Task: estimate the r²SCAN result for La5Fe2Nb2Si2N7 (I4/mmm).
Answer: heat of formation -1.24 eV/atom